| compound | symmetry | functional | result |
|---|---|---|---|
| La3RhGa3Si2 | P-62m | r²SCAN | interband ε2 at 0.5 eV 11; interband ε2 at 0.75 eV 19; interband ε2 at 1 eV 21; interband ε2 at 1.25 eV 26; interband ε2 at 1.5 eV 28; interband ε2 at 2 eV 31 |
| Li5Si2As4 | C2/m | r²SCAN | interband ε2 at 0.5 eV 0.50; interband ε2 at 0.75 eV 0.47; interband ε2 at 1 eV 0.78; interband ε2 at 1.25 eV 0.64; interband ε2 at 1.5 eV 0.44; interband ε2 at 2 eV 0.45 |
| BaSrIn | Pnma | r²SCAN | interband ε2 at 0.5 eV 32; interband ε2 at 0.75 eV 30; interband ε2 at 1 eV 21; interband ε2 at 1.25 eV 19; interband ε2 at 1.5 eV 21; interband ε2 at 2 eV 12 |
| face-centered cubic iridium | - | r²SCAN | interband ε2 at 3 eV 18; interband ε2 at 5 eV 7.3 |
| Hf3Rh | P4/mmm | r²SCAN | interband ε2 at 0.5 eV 82; interband ε2 at 0.75 eV 58; interband ε2 at 1 eV 38; interband ε2 at 1.25 eV 24; interband ε2 at 1.5 eV 21; interband ε2 at 2 eV 23 |
| Zr3Cu4Ga4 | Immm | r²SCAN | interband ε2 at 3 eV 11; interband ε2 at 5 eV 12 |
| MgNiAl | Imma | r²SCAN | interband ε2 at 3 eV 16; interband ε2 at 5 eV 6.9 |
| InGa2 | Cmmm | r²SCAN | interband ε2 at 3 eV 5.1; interband ε2 at 5 eV 1.1 |
| Pd6ZnAs | P4/mmm | r²SCAN | interband ε2 at 3 eV 15; interband ε2 at 5 eV 6.1 |
| GeVS2 | P63/mmc | r²SCAN | interband ε2 at 0.5 eV 43; interband ε2 at 0.75 eV 14; interband ε2 at 1 eV 17; interband ε2 at 1.25 eV 9.8; interband ε2 at 1.5 eV 12; interband ε2 at 2 eV 17 |
| Pt9Cu2Zn | P4/mmm | r²SCAN | interband ε2 at 3 eV 10; interband ε2 at 5 eV 4.5 |
| HfZrNi2Cu2In2 | P-4m2 | r²SCAN | interband ε2 at 0.5 eV 6.5; interband ε2 at 0.75 eV 37; interband ε2 at 1 eV 39; interband ε2 at 1.25 eV 29; interband ε2 at 1.5 eV 23; interband ε2 at 2 eV 13 |
| LaPd4In2Ga | R-3m | r²SCAN | interband ε2 at 3 eV 8.8; interband ε2 at 5 eV 5.6 |
| TbRu2P2 | I4/mmm | r²SCAN | interband ε2 at 3 eV 12; interband ε2 at 5 eV 11 |
| EuAl2 | Fd-3m | r²SCAN | interband ε2 at 0.5 eV 78; interband ε2 at 0.75 eV 67; interband ε2 at 1 eV 39; interband ε2 at 1.25 eV 25; interband ε2 at 1.5 eV 23; interband ε2 at 2 eV 20 |
| BaPtBiSb | Cmcm | r2SCAN+rVV10 | interband ε2 at 0.5 eV 41; interband ε2 at 0.75 eV 32; interband ε2 at 1 eV 21; interband ε2 at 1.25 eV 17; interband ε2 at 1.5 eV 16; interband ε2 at 2 eV 17 |
| Y3MgPd2CuAl2 | Amm2 | r²SCAN | interband ε2 at 3 eV 11; interband ε2 at 5 eV 6.4 |
| Sr2Zn4In3Ga | P-4m2 | r²SCAN | interband ε2 at 0.5 eV 37; interband ε2 at 0.75 eV 27; interband ε2 at 1 eV 20; interband ε2 at 1.25 eV 20; interband ε2 at 1.5 eV 25; interband ε2 at 2 eV 16 |
| Ba2Cu3As4 | Ibam | r²SCAN | interband ε2 at 0.5 eV 11; interband ε2 at 0.75 eV 8.7; interband ε2 at 1 eV 9.5; interband ε2 at 1.25 eV 8.5; interband ε2 at 1.5 eV 9.6; interband ε2 at 2 eV 15 |
| Sc2PtGa3 | Fmmm | r²SCAN | interband ε2 at 0.5 eV 60; interband ε2 at 0.75 eV 28; interband ε2 at 1 eV 15; interband ε2 at 1.25 eV 20; interband ε2 at 1.5 eV 21; interband ε2 at 2 eV 21 |
| Pd2CuIn | I4/mmm | r²SCAN | interband ε2 at 0.5 eV 16; interband ε2 at 0.75 eV 12; interband ε2 at 1 eV 14; interband ε2 at 1.25 eV 13; interband ε2 at 1.5 eV 13; interband ε2 at 2 eV 13 |
| Y3ScAl8 | R3m | r²SCAN | interband ε2 at 3 eV 15; interband ε2 at 5 eV 7.7 |
| LaAl | Cmcm | r²SCAN | interband ε2 at 3 eV 12; interband ε2 at 5 eV 6.6 |
| Mg2ZnGa | Amm2 | r²SCAN | interband ε2 at 3 eV 12; interband ε2 at 5 eV 2.3 |